Simulation summary

1. B4 Mo2 Sc1 (Immm): PBEsol ΔEf -0.74 eV/atom
2. Co2 Ni5 Pt1 (I4/mmm): PBEsol ΔEf -0.01 eV/atom